Simulation summary

Compound, Symmetry, Functional, Isotropic shear modulus μ (Hill approximation) [GPa], Hill Young's modulus E_H [GPa], Elastic stiffness constant C11 [GPa], Elastic stiffness constant C12 [GPa], Elastic stiffness constant C13 [GPa], Elastic stiffness constant C33 [GPa]
PbHgO3, R-3, MACE-MPA-0 (machine-learned potential), 14.14, 40.38, 169.7, 99.57, 60.03, 105.4
RuMnCaSi2, I-4m2, PET-OMat-S (machine-learned potential), 60.46, 152.1, 172.8, 60.57, 78.55, 160.1